{"formula": "Li₄MgCdCo₂N₄", "sg": "Pm", "xc": "DFT-LDA", "remark": "not the ground state", "total magnetic moment per atom [Bohr magnetons per atom]": 0.3}
{"formula": "Si₇C₂Ge₅", "sg": "C2", "xc": "MACE-MPA-0+D3(BJ) (machine-learned potential)", "VRH shear modulus G [GPa]": 31.94, "E_Hill [GPa]": 86.34, "Poisson's ratio (Voigt–Reuss–Hill average)": 0.351, "HV (empirical estimate) [GPa]": 4.823}